{"formula": "Cd4ZnS2Se3", "sg": "Imm2", "case": "(100) facet, 4.2 Å thick", "xc": "optB88-vdW", "EA [eV]": 3.8}
{"formula": "TiSiO4", "sg": "Pmc21", "case": "(010) surface, 15.3 Å film", "xc": "HSE06", "EA [eV]": 2.9}
{"formula": "HfSnO4", "sg": "P2_1/m", "case": "(010) facet, 7.0 Å thick", "xc": "r2SCAN", "EA [eV]": 4.1}
{"formula": "InScN2", "sg": "P3m1", "case": "(11-20) facet, 5.3 Å thick", "xc": "PBE", "EA [eV]": 3.5}
{"formula": "hexagonal gallium monosulfide", "case": "two-dimensional crystal, 4 monolayers", "xc": "PBE+D3(BJ)", "EA [eV]": 3.9}
{"formula": "InAlCTe", "sg": "R3m", "case": "(11-20) surface, 5.8 Å film", "xc": "PBEsol", "EA [eV]": 4.4}
{"formula": "PbCl2-type calcium difluoride", "case": "(010) facet, 7.1 Å thick", "xc": "PBE", "EA [eV]": 1.3}
{"formula": "In3PAsSb", "sg": "Imm2", "case": "(010) facet, 6.5 Å thick", "xc": "PBEsol", "EA [eV]": 4.6}
{"formula": "LiAlS2", "sg": "P3m1", "case": "(11-20) surface, 11.3 Å film", "xc": "revPBE", "EA [eV]": 3.5}
{"formula": "W3S5Se", "sg": "Cm", "case": "two-dimensional crystal, 1-layer", "xc": "r2SCAN+D3(BJ)", "remark": "doubtful", "EA [eV]": 3.7}
{"formula": "1T-hafnium(IV) selenide", "case": "two-dimensional crystal, 4 monolayers", "xc": "HSE06@PBE", "EA [eV]": 4.7}
{"formula": "lanthanum yttriate", "sg": "P3m1", "case": "(11-20) facet, 5.7 Å thick", "xc": "HSE06@PBE", "EA [eV]": 1.1}
{"formula": "Ge7Si", "sg": "C2/m", "case": "(001) facet, 8.0 Å layer with hydrogen surface passivation", "xc": "HSE06@PBE", "EA [eV]": 3.1}
{"formula": "RbAuS", "sg": "Cmcm", "case": "(100) facet, 13.2 Å thick", "xc": "PBEsol", "EA [eV]": 2.5}
{"formula": "CSi3", "sg": "P3m1", "case": "(11-20) surface, 8.4 Å film", "xc": "PBEsol", "EA [eV]": 4.6}
{"formula": "In2GaAs2Sb", "sg": "Imm2", "case": "(010) facet, 13.1 Å thick", "xc": "PBE", "EA [eV]": 4.1}
{"formula": "monoclinic zirconium oxide", "case": "(010) facet, 10.4 Å thick", "xc": "PBEsol", "EA [eV]": 1.5, "experiment": "ZrO2 (phase not stated): electron affinity = 2.07 eV"}
{"formula": "In3Ga2As3Sb2", "sg": "R3m", "case": "(11-20) facet, 4.3 Å thick", "xc": "r2SCAN", "EA [eV]": 3.6}
{"formula": "TlGaAlP3", "sg": "Imm2", "case": "(010) facet, 6.0 Å thick", "xc": "LDA", "EA [eV]": 5.0}
{"formula": "Rb4PtPdC4", "sg": "P-3m1", "case": "(11-20) facet, 10.7 Å thick", "xc": "PBEsol", "EA [eV]": 1.2}
{"formula": "KI", "case": "(001) film, about 10 Å thick, with Cs for the outermost K", "xc": "PBE+D3", "EA [eV]": 0.7}
{"formula": "potassium fluoride", "sg": "Fm-3m", "case": "(001) facet, 10.8 Å thick", "xc": "r2SCAN", "EA [eV]": 0.4}
{"formula": "InAl2P2As", "sg": "P3m1", "case": "(11-20) facet, 6.0 Å thick", "xc": "PBEsol", "EA [eV]": 5.0}
{"formula": "cubic indium mononitride", "case": "(110) facet, 10.6 Å thick", "xc": "PBE", "EA [eV]": 4.8, "experiment": "InN (P63mc): electron affinity = 5.8 eV (approximate value)"}
{"formula": "CdHgSTe", "sg": "R3m", "case": "(11-20) surface, 8.7 Å film", "xc": "PBE", "EA [eV]": 4.4}
{"formula": "WMoSe3Te", "sg": "C2/m", "case": "two-dimensional crystal, 1-layer", "xc": "HSE06", "remark": "doubtful", "EA [eV]": 3.9}
{"formula": "CaAl2Si2", "sg": "P-3m1", "case": "(11-20) facet, 4.2 Å thick", "xc": "PBE", "EA [eV]": 3.7}
{"formula": "MgIn2HfO6", "sg": "P-3m1", "case": "(11-20) surface, 3.5 Å film", "xc": "HSE06@PBE", "EA [eV]": 3.7}
{"formula": "SiO2", "sg": "Cc", "case": "(010) surface, 4.4 Å film", "xc": "PBE", "EA [eV]": 2.9, "experiment": "SiO2 (phase not stated): electron affinity = 0.9 eV"}
{"formula": "potassium aluminium tetrafluoride", "sg": "I-4m2", "case": "(100) facet, 11.0 Å thick", "xc": "r2SCAN+rVV10", "EA [eV]": 1.9}
{"formula": "layered hexagonal aluminium nitride", "case": "(10-10) facet, 11.4 Å thick", "xc": "PBEsol", "EA [eV]": 2.8, "experiment": "AlN (P63mc): electron affinity = 1.9 eV"}
{"formula": "AlGa2PAs2", "sg": "Imm2", "case": "(100) facet, 4.0 Å thick", "xc": "PBE", "EA [eV]": 3.7}